Simulation summary

GGA-PBEsol gives Ga₃RuHo (Pm-3m) an energy of formation of -0.61 eV/atom.
r²SCAN gives Ti₅CaO₁₁ (P2₁/c) an energy of formation of -3.33 eV/atom.